Simulation summary

## GaAlSb2 (space group Pmm2)
PET-OMAD-S+D3(BJ) (machine-learned potential) results
longitudinal speed of sound in a polycrystal: 4.258 km/s
transverse speed of sound in a polycrystal: 2.346 km/s
elastic Debye temperature: 256.8 K

## A15 trimolybdenum silicide (space group No. 223), biaxial ε∥ = -1.5%, (001) plane
r2SCAN results
energy relative to the unstrained cell: 12.29 meV/atom
mean in-plane stress, positive in tension: -9.047 GPa

## HfSn4Se10 (space group No. 164)
r2SCAN+D3(BJ) results
formation energy: -0.66 eV per atom

## Ta4CuAgGa2 (space group No. 6)
vdW-DF2 results
density of states within about 0.2 eV of the Fermi level: 0.498 states/eV per atom

## TaCoSi (space group No. 216)
HSE06 results
calculated band gap: 1.83 eV

## Pd2CuSb (space group No. 71)
PET-OMat-S (machine-learned potential) results
remark: doubtful
volume: 16.2 Å³ per atom

## Pb3ZnTe4 (space group No. 166)
PET-MAD-S 1.6 (machine-learned potential) results
volume: 31.9 Å³ per atom

## C5H3At2N (space group Fmm2), on the lattice of C5H3I2N
r2SCAN+D3(BJ) results
shear modulus (Hill average): 5.90 GPa
Young's modulus (Hill average): 15.65 GPa
Poisson's ratio (Hill average): 0.326